DFT results

| crystal | space group | theory | splitting between the top valence band and the next same-spin band [eV] |
|---|---|---|---|
| rhombohedral BiCr2O6Sc | R3, no. 146 | r2SCAN+U | 0.09 |
| monoclinic GaIrMnO6 | C2/c, no. 15 | r2SCAN+U | 0.07 |
| monoclinic As6Ce2PuSr3 | C2/m, no. 12 | r2SCAN+rVV10 | 0.08 |
| Ca3Fe2W2O12 | R3m | r2SCAN+U | 0.04 |
| trigonal CaIrO6Rh | P-31c, no. 163 | DFT-r2SCAN | 0.00 |
| perovskite manganese metastannate | Pnma, no. 62 | r2SCAN+U | 0.03 |
| trigonal Br12Mo2W | P-31m, no. 162 | r2SCAN+U+rVV10 | 0.01 |
| trigonal Br6Cl2Fe2Hg | P-3, no. 147 | r2SCAN+U+rVV10 | 0.01 |